Computed values

- Al,Nb-codoped polar orthorhombic HfO$_{2}$ (Pca2₁) with 6.25% Al and 6.25% Nb on the cation sites, zero pressure, one Hf$_{28}$Al$_{2}$Nb$_{2}$O$_{64}$ SQS: r2SCAN+rVV10 volumetric mass density 9.931 g/cm^3, effective polar-mode frequency 306 cm⁻¹
- wurtzite AlN alloyed with Mg and Si at 8.33% and 8.33% of the cation sites, respectively, (0001) film, -3% epitaxial strain, one Al$_{40}$Mg$_{4}$Si$_{4}$N$_{48}$ SQS supercell: r2SCAN+rVV10 volumetric mass density 3.401 g/cm^3, effective polar phonon wavenumber perpendicular to c 712 cm⁻¹, effective polar phonon frequency along c 655 cm⁻¹
- wurtzite GaN with 8.33% Lu on the cation sublattice, (0001) film, +1% epitaxial strain, one Ga$_{44}$Lu$_{4}$N$_{48}$ SQS supercell: r2SCAN+rVV10 volumetric mass density 6.481 g/cm^3, effective polar phonon wavenumber perpendicular to c 530 cm⁻¹, effective polar phonon frequency along c 497 cm⁻¹
- wurtzite AlN doped with Hf (6.25% of cation sites), charge-compensated by cation vacancies (2.08% of cation sites), (0001) film, +2% epitaxial strain, one Al$_{44}$Hf$_{3}$N$_{48}$ SQS supercell: r2SCAN+rVV10 volumetric mass density 3.793 g/cm^3, effective polar phonon wavenumber perpendicular to c 622 cm⁻¹, effective polar phonon frequency along c 553 cm⁻¹
- polar orthorhombic (Pca21) ZrO2 with Y on 6.25% of the cation sites and compensating vacancies on 1.56% of the O sites, (001) film at -1% biaxial strain, one quasi-random Zr30Y2O63 cell: r2SCAN+rVV10 volumetric mass density 6.022 g/cm^3, effective polar-mode frequency 306 cm⁻¹
- Al1 Ni1 (Pm-3m, no. 221), randomly distributed H interstitials, 2.8 defects per 100 lattice sites: GGA-PBEsol crystallographic density D$_{x}$ 6.03 g/cm^3, ΔV/V$_{0}$ vs. the defect-free crystal with equal site count (uncertainty ≥ 0.5 percentage points) 1.2 %
- NbSi2 (P6222), randomly placed Si vacancies, 5.8 per 100 lattice sites, or 9% of the Si sites: GGA-PBEsol crystallographic density D$_{x}$ 5.57 g/cm^3, ΔV/V$_{0}$ vs. the defect-free crystal with equal site count (uncertainty ≥ 0.5 percentage points) -0.8 %
- monoclinic Hf$_{0.5}$Zr$_{0.5}$O$_{2}$ (P21/c) alloyed with Y and Ta at 3.12% and 3.12% of the metal sites, respectively, zero pressure, one Hf$_{15}$Zr$_{15}$YTaO$_{64}$ SQS: r2SCAN+rVV10 volumetric mass density 7.988 g/cm^3, effective polar-mode frequency 345 cm⁻¹
- solid CH3BCl5NSi (SMILES CN(B(Cl)Cl)[Si](Cl)(Cl)Cl), 2 formula units per primitive cell of the P21/m molecular crystal: rev-vdW-DF2 mass per unit volume 1.894 g/cm^3, length of the unique-axis lattice vector 6.801 Å, lowest optical phonon frequency ω$_{opt}$(Γ) 32 cm⁻¹
- NiSi (Pnma), randomly placed Ni atoms on Si sites, 3.1 per 100 lattice sites, or 6% of the Si sites: GGA-PBEsol (remark: a cell changed shape, which a film might not allow) crystallographic density D$_{x}$ 6.27 g/cm^3, ΔV/V$_{0}$ vs. the defect-free crystal with equal site count (uncertainty ≥ 0.5 percentage points) -0.8 %
- amorphous phase of As$_{2}$Se$_{3}$: r2SCAN+rVV10 (remark: a learned potential made the glass) mass density (ρ$_{m}$) 4.47 g/cm^3
- Hf$_{0.5}$Zr$_{0.5}$O$_{2}$:(Sc,F) in the polar Pca2₁ phase, 6.25% cation-site Sc and 3.12% anion-site F, zero pressure, one Hf$_{15}$Zr$_{15}$Sc$_{2}$O$_{62}$F$_{2}$ SQS: r2SCAN+rVV10 volumetric mass density 8.004 g/cm^3, effective polar-mode frequency 311 cm⁻¹
- CoSi (P213), randomly placed P atoms on Si sites, 12.0 per 100 lattice sites, or 24% of the Si sites: GGA-PBEsol crystallographic density D$_{x}$ 6.93 g/cm^3, ΔV/V$_{0}$ vs. the defect-free crystal with equal site count (uncertainty ≥ 0.5 percentage points) -0.4 %
- tetragonal (P42/nmc) Hf0.5Zr0.5O2 with Gd on 18.8% of the cation sites and compensating vacancies on 4.69% of the O sites, stress-free, one quasi-random Hf13Zr13Gd6O61 cell: r2SCAN+rVV10 (remark: the tetragonal cell is distorted, and is tetragonal only on average; nearer to cubic than to tetragonal) volumetric mass density 8.253 g/cm^3, effective polar-mode frequency 249 cm⁻¹
- Ru (P6$_{3}$/mmc, no. 194), randomly distributed B interstitials, 6.2 defects per 100 lattice sites: GGA-PBEsol crystallographic density D$_{x}$ 12.3 g/cm^3, ΔV/V$_{0}$ vs. the defect-free crystal with equal site count (uncertainty ≥ 0.5 percentage points) 4.0 %
- wurtzite AlN with Si on 6.25% of the cation sites and compensating vacancies on 2.08% of the cation sites, (0001) film at +2% biaxial strain, one quasi-random Al44Si3N48 cell: r2SCAN+rVV10 volumetric mass density 3.176 g/cm^3, effective polar phonon wavenumber perpendicular to c 638 cm⁻¹, effective polar phonon frequency along c 589 cm⁻¹
- Sm-doped polar orthorhombic Hf$_{0.5}$Zr$_{0.5}$O$_{2}$ (Pca2₁) with Sm on 6.25% of cation sites and charge-compensating vacancies on 1.56% of O sites, zero pressure, one Hf$_{15}$Zr$_{15}$Sm$_{2}$O$_{63}$ SQS: r2SCAN+rVV10 volumetric mass density 8.172 g/cm^3, effective polar-mode frequency 300 cm⁻¹
- monoclinic (P21/c) Hf0.5Zr0.5O2 with Y on 9.38% of the cation sites and P on 9.38% of the cation sites, stress-free, one quasi-random Hf13Zr13Y3P3O64 cell: r2SCAN+rVV10 (remark: a more distorted form of the stress-free monoclinic phase is lower) volumetric mass density 7.246 g/cm^3, effective polar-mode frequency 338 cm⁻¹
- Mo2N (I41/amd), randomly placed Mo vacancies, 3.1 per 100 lattice sites, or 5% of the Mo sites: GGA-PBEsol (remark: the perfect host distorts too; even the perfect host changes shape in PBEsol, so it may not keep this structure) crystallographic density D$_{x}$ 9.30 g/cm^3, ΔV/V$_{0}$ vs. the defect-free crystal with equal site count (uncertainty ≥ 0.5 percentage points) -1.4 %
- solid Zn3(C6H12NO)3(Me)3 (C6H12NO has SMILES CC([O-])=NC(C)(C)C), 2 formula units per primitive cell of the P-1 molecular crystal: rev-vdW-DF2 mass per unit volume 1.426 g/cm^3
- monoclinic (P21/c) HfO2 with Ce on 6.25% of the cation sites, clamped to the polar phase's (001) plane at +3% biaxial strain, in its own lowest orientation, one quasi-random Hf30Ce2O64 cell: r2SCAN+rVV10 volumetric mass density 9.769 g/cm^3, effective polar-mode frequency 329 cm⁻¹
- Lu,Ta-codoped polar orthorhombic Hf$_{0.5}$Zr$_{0.5}$O$_{2}$ (Pca2₁) with 3.12% Lu and 3.12% Ta on the cation sites, zero pressure, one Hf$_{15}$Zr$_{15}$LuTaO$_{64}$ SQS: r2SCAN+rVV10 volumetric mass density 8.400 g/cm^3, effective polar-mode frequency 308 cm⁻¹
- Ba-doped polar orthorhombic ZrO$_{2}$ (Pca2₁) with Ba on 6.25% of cation sites and charge-compensating vacancies on 3.12% of O sites, (001) film, -2% epitaxial strain, one Zr$_{30}$Ba$_{2}$O$_{62}$ SQS supercell: r2SCAN+rVV10 volumetric mass density 6.177 g/cm^3, effective polar-mode frequency 309 cm⁻¹
- tetragonal (P42/nmc) ZrO2 with Ce on 3.12% of the cation sites, stress-free, one quasi-random Zr31CeO64 cell: r2SCAN+rVV10 volumetric mass density 6.133 g/cm^3, effective polar-mode frequency 211 cm⁻¹
- HgCl$_{2}$ crystal, molecular solid, space group: Pnma, formula units per primitive cell: 4: rev-vdW-DF2 mass per unit volume 5.520 g/cm^3, min(a, b, c) 4.296 Å, second-largest lattice constant 6.001 Å, largest of the lattice parameters a, b and c 12.672 Å, lowest optical phonon frequency ω$_{opt}$(Γ) 5 cm⁻¹
- tetragonal (P42/nmc) HfO2 with Ca on 3.12% of the cation sites and compensating vacancies on 1.56% of the O sites, clamped to the polar phase's (111) plane at 0% biaxial strain, in its own lowest orientation, one quasi-random Hf31CaO63 cell: r2SCAN+rVV10 (remark: the tetragonal cell is distorted, and is tetragonal only on average) volumetric mass density 10.282 g/cm^3, effective polar-mode frequency 218 cm⁻¹
- wurtzite GaN with 41.7% Sc on the cation sublattice, (0001) film, +1% epitaxial strain, one Ga$_{28}$Sc$_{20}$N$_{48}$ SQS supercell: r2SCAN+rVV10 volumetric mass density 4.860 g/cm^3, effective polar phonon wavenumber perpendicular to c 529 cm⁻¹, effective polar phonon frequency along c 435 cm⁻¹
- amorphous GeS2, over 5 cells of 102 atoms: r2SCAN+rVV10 (remark: a learned potential made the glass) density 2.72 g/cm³
- borosilicate glass with four B to 15 Si: r2SCAN+rVV10 (remark: the glass is a bond-switching model) mass density (ρ$_{m}$) 2.11 g/cm^3
- solid Al(C4H10NO)(tBu)2 (C4H10NO has SMILES CNCCC[O-]), molecular crystal, space group Pbcn, 8 formula units per primitive cell, hypothetical packing copied from the Ga analogue: rev-vdW-DF2 mass per unit volume 1.058 g/cm^3, min(a, b, c) 9.928 Å, second-largest lattice constant 15.328 Å, largest of the lattice parameters a, b and c 18.931 Å
- tetragonal (P42/nmc) ZrO2 with Lu on 3.12% of the cation sites and Ta on 3.12% of the cation sites, stress-free, one quasi-random Zr30LuTaO64 cell: r2SCAN+rVV10 volumetric mass density 6.356 g/cm^3, effective polar-mode frequency 192 cm⁻¹
- tetragonal (P42/nmc) ZrO2 with La on 6.25% of the cation sites and compensating vacancies on 1.56% of the O sites, clamped to the polar phase's (001) plane at -3% biaxial strain, in its own lowest orientation, one quasi-random Zr30La2O63 cell: r2SCAN+rVV10 volumetric mass density 6.231 g/cm^3, effective polar-mode frequency 221 cm⁻¹